wurtzite AlN [P6_3mc], V_Al–Hf_Al complex, charge 0, spin 1, about Cs symmetry, nucleus: N with 4 Al at 1.89 to 1.90 Å, 2.9 Å from the atom with the most spin, mean of 2 alike by hybrid DFT (HSE06) => principal ¹⁴N hyperfine value (smallest in size) 0.91 MHz, principal ¹⁴N hyperfine value (middle in size) 0.92 MHz, principal ¹⁴N hyperfine value (largest in size) 4.25 MHz, core-polarization part of the isotropic ¹⁴N hyperfine coupling -1.01 MHz
bare Cu(110), ordered monolayer of the phosphonic acid C8H19O3P (R-PO(OH)2 → RPO3H* + ½ H2, R = octyl) by rev-vdW-DF2 (remark: this kind of calculation missed its lab check) => packing density with the lowest energy per molecule (out of 3.19, 3.72 and 4.46) 4.46 molecules/nm²